compound  space group  system  functional  remark  result
amorphous In-Zn-O with In:Zn = 2:1  -  O atom (bonded to 4 In; 3.19 Å from the defect) at an O vacancy holding one H (charge -1; as H on metal; the missing O was bonded to 3 In; nearest metals In at 1.5 Å, In at 2.1 Å, In at 2.4 Å, Zn at 2.4 Å and In at 3.6 Å)  r2SCAN meta-GGA  such values missed their lab check; a learned potential made the glass; it may ionize in a larger cell; metals trap two of the electrons, and in HSE06 such forms are almost never as stable as charge +1; includes a lasting rearrangement of the glass  electric quadrupole coupling constant C_Q of the O-17 nucleus -1.70 MHz; asymmetry parameter η of the electric field gradient tensor 0.55
added nitrogen atom in amorphous MoN  -  in one simulation cell, at the highest saddle point of the most favorable long-range diffusion path, 1.86, 2.03 and 2.26 Å from neighboring Mo atoms, excluding zero-point energy  PBEsol on rescaled r2SCAN geometries  not checked against measurements; the glass itself settled at a saddle, which makes this unsure; one hop may have a higher saddle; the chain of hops may not join up in DFT; exchange with the host's own atoms wasn't searched, and may be easier; for H in metallic glasses such barriers are mostly above the measured ones; a learned potential made the glass  permeation activation energy EP per atom with respect to N₂ gas 1.69 eV
glassy Ga₂O₃  -  O atom (neighbours Ga at 1.80 Å (which has 4 O), Ga at 1.89 Å (6 O), Ga at 2.14 Å (6 O)), quenched sample no. 4, free of defects, convolved with a 1 eV broadening function, energies calibrated on the observed peak of ZnO  r2SCAN with half a core hole  such values missed their lab check; a learned potential made the glass  rising-edge energy at 0.25 Mb in the O K-edge absorption spectrum 532.60 eV; center of mass of the O K-edge XAS spectrum between 528 and 548 eV 539.24 eV; X-ray absorption peak energy Ep (O K edge, 1st of 3 peaks) 534.9 eV; energy of the 2nd of 3 peaks in the O K-edge XANES 539.6 eV; energy of the 3rd of 3 absorption maxima at the oxygen K edge 543.2 eV
hexagonal Ca1 Pt2  P6₃/mmc, no. 194  DFT-r2SCAN optimised crystal structure  HSE06 + Boltzmann transport with a constant mean free path  the same calculation in r2SCAN missed its lab check; a component's sign depends on the scattering that is assumed  weak-field ordinary Hall coefficient at 295 K with the magnetic field along the a axis -8.17 ×10⁻¹⁰ m³/C; ordinary Hall coefficient R0 in the low-field limit (T = 295 K, H ∥ c, negative for electrons) -0.169 ×10⁻¹⁰ m³/C; directionally averaged low-field Hall coefficient R0 at T = 295 K -5.50 ×10⁻¹⁰ m³/C